Computed values

[DD-RSH-CAM] antifluorite Mg2Ge (space group Fm-3m), Li on Mg's site: (0/−) CTL above the VBM = 0.02 eV, (0/−) CTL below the CBM = 0.46 eV
[r2SCAN] O2 Si1(110) surface (space group I-42d), top layer O, then Si: outward displacement of the outermost O atoms relative to the slab centre = -0.04 angstrom
[r²SCAN+rVV10] Cu3 Ga3 Se2 Te4 (space group C2), small hole polaron (remark: no self-trapped carrier was found): trapping energy E_trap = 0.00 eV
[r2SCAN] CaN (space group C2/m), (001) surface, ending in Ca over N: outward displacement of the outermost Ca atoms relative to the slab centre = -0.11 angstrom
[r2SCAN] H8 K2 N4 Zn1(100) surface (space group P-1), top layer 3 H (out of 4 H), then a half-occupied layer of N, N, H (out of 4 H) and Zn: surface energy per unit area = 0.18 J m⁻²
[DD-RSH-CAM] As2 Ca1 O6 (space group P-31m), Mo(As) defect: (+/0) CTL above the VBM = 3.60 eV, (+/0) CTL below the CBM = 4.07 eV, (0/−) CTL above the VBM = 5.44 eV, (0/−) CTL below the CBM = 2.24 eV
[r2SCAN] Ag1 Au1 F6 Pd1(100) surface (space group P42nm), top layer F, then 2 F: theoretical energy gap at the surface = 0.00 eV
[r2SCAN] monoclinic La2SiO5(10-1) surface, top layer O, then 2 O, from the bulk band edges: ionisation energy = 6.22 eV